outward hydrogen transport at the (100)-oriented molybdenum surface, 1.3 H atoms/nm², from its most stable site up to 2.15 Å deep to that on the surface, no tunneling; BEEF-vdW + harmonic transition-state theory on rescaled rev-vdW-DF2 geometries and vibrations (remark: the same calculation in rev-vdW-DF2 missed its lab check; rough, as the saddle is mainly a motion of other atoms); log₁₀[k(200 °C)/s⁻¹]: 12.7; log₁₀[k(300 °C)/s⁻¹]: 12.9; log₁₀[k(400 °C)/s⁻¹]: 12.9
non-crystalline In-Zn oxide of metal composition In:Zn = 1:1, Zn atom (neighbours O at 1.86, 1.94 and 1.95 Å; nearest metal In at 2.90 Å; 2.14 Å from the defect) at an O vacancy with one H 2.7 Å away (charge 0; as H on metal; the missing O was bonded to 2 In and 1 Zn; the metals nearest to the vacant site are In at 1.7 Å, Zn at 2.1 Å, In at 2.2 Å, In at 3.1 Å and Zn at 3.7 Å); HSE06 on r2SCAN geometries (remark: a learned potential made the glass; this form is never the stable one in HSE06); l = 0 component of the spin population in the atom's PAW augmentation sphere: 0.006 electrons; p contribution to the atom's net spin in its projector augmented-wave (PAW) sphere: 0.015 electrons; atomic d spin population ρ_d within the PAW radius: 0.013 electrons
the reaction Hf(NH2)Br3* → Hf(NH2)Br2* + Br* on Hf/N-terminated HfN(100); rev-vdW-DF2; Hf-Br bond length in the transition state (breaking bond): 3.80 Å; modulus of the imaginary harmonic frequency of the transition structure on a rigid slab: 47 cm^-1; Bader charge on the adsorbate in the transition state (net): -1.03 e; zero-point vibrational energy correction to the forward reaction barrier: -0.02 eV
hafnon (hafnium orthosilicate), copper interstitial defect (Cu_i); hybrid DFT (HSE06); closest copper–oxygen distance, charge state +2: 1.85 Å; closest copper–oxygen distance, charge state +1: 1.94 Å; closest copper–oxygen distance, charge state -1: 2.07 Å
Si(100)-(2×1), with one Cl on each dimer atom, etch step (*Si)2(*SiCl)SiCl + CF3(g) → (*Si)(*SiCl)SiCl(CF3) + *Si• (CF3• breaking the Si-Si back bond), 1.18 nm² cell; HSE06-D3(BJ)//r2SCAN+rVV10 (remark: not checked against measurements); ΔE_ads prior to reaction (< 0 when bound): -0.10 eV; product energy minus the sum of the isolated reactant energies: 0.12 eV
amorphous Ga2O3 (a-Ga2O3), Ga atom (with a share of the trapped electrons; neighbours O at 1.89, 1.89 and 2.01 Å; nearest metal Ga at 2.53 Å; 1.37 Å from the defect) at an O vacancy (charge 0; the missing O was bonded to 3 Ga; nearest metals Ga at 1.4 Å, Ga at 1.5 Å, Ga at 2.3 Å, Ga at 3.3 Å and Ga at 3.3 Å); DFT (r2SCAN) (remark: such values missed their lab check; a learned potential made the glass; the sign means little, as η is near 1); ⁷¹Ga quadrupolar coupling constant C_Q: -23.9 MHz; asymmetry parameter of the nuclear quadrupole interaction: 0.92
N5Ta4 (space group I4/m), sodium interstitial migration; optB86b-vdW on r2SCAN geometries (remark: not checked against measurements; a lower path may be missing); migration energy along [001]: 5.64 eV; upper limit on the migration energy for diffusion in all three dimensions: 5.74 eV; transition-state solution energy of Na, highest saddle, vs. elemental bulk Na: 6.04 eV
amorphous In-Ga-Zn oxide (In:Ga:Zn = 3:2:1), O atom (of a hydroxyl; neighbours In at 2.15 Å (which has 6 O), In at 2.19 Å (5 O), Zn at 2.42 Å (5 O); H at 0.985 Å; 0.98 Å from the defect) at interstitial H (charge +1; as a hydroxyl; nearest metals In at 2.4 Å, In at 2.6 Å, Ga at 2.6 Å, Ga at 2.6 Å and Zn at 2.7 Å); r2SCAN with a full core hole (remark: such values missed their lab check; a learned potential made the glass); O K-edge absorption onset shift relative to the same atom without the defect: 1.48 eV; centre-of-gravity shift of the O K-edge absorption spectrum with respect to the same atom in the defect-free cell: 0.55 eV